First-principles data

Ni4InSn2Sb (Pmm2) / N12 / enthalpy of formation: -0.33 eV per atom
WMo$_2$SnSe$_8$ (P3m1) / r2SCAN+D3(BJ) / enthalpy of formation: -0.48 eV per atom
Cs4CdZnPb2 (C2/m) / DFT (r2SCAN) / enthalpy of formation: -0.26 eV per atom
C$_{12}$H$_{10}$S$_2$ (P2$_1$/c) / rVV10 / enthalpy of formation: 0.07 eV per atom